Simulation summary

LC-ωPBE-D3(BJ)/SMD//B3LYP-D4 run on breaking of the Si-N bond by F⁻(aq) in silicon nitride modeled as the cluster Si(OH)3-NHSi(NH2)3, 3 additional explicit water molecules, 1 M etchant, associative mechanism (remark: this method missed its lab check) finished: Gibbs free energy of the product complex relative to the separated reactants at 25 °C = 10.7 kJ/mol
PBE0-D3(BJ)/SMD//B3LYP-D4 run on HF attack on a Ge(OH)3-OSiH3 cluster representing oxidized SiGe with Ge–O bond rupture in aqueous medium, 4 additional explicit water molecules, 1 M etchant, associative mechanism (remark: this method missed its lab check) finished: Gibbs free energy of the product complex relative to the separated reactants at 25 °C = 19.5 kJ/mol
ωB97M-V/SMD//B3LYP-D4 run on aqueous cleavage of the Si-O bond of Si-OH at a corner of the cube Si8O12, whose other corners bear H (a cluster model of SiO2) by water, model with 3 extra explicit waters, reacting associatively in pure water (remark: this method missed its lab check) finished: Gibbs free energy of the product complex relative to the separated reactants at 25 °C = 16.7 kJ/mol
PBE0-D3(BJ)/SMD//B3LYP-D4 run on breaking of the W-O bond in a cluster model of WO3, WO2(OH)-OWO2OH, on reaction with H3PO4 in the aqueous phase, 1 more explicit water molecule(s), etchant 1 M, mechanism in which the metal first takes up the new group (remark: this method missed its lab check; includes the metal's uptake of water; the metal may hold too few waters; forms with a further bridge, which can be much lower, were left out) finished: Gibbs free energy of the product complex relative to the separated reactants at 25 °C = -7.1 kJ/mol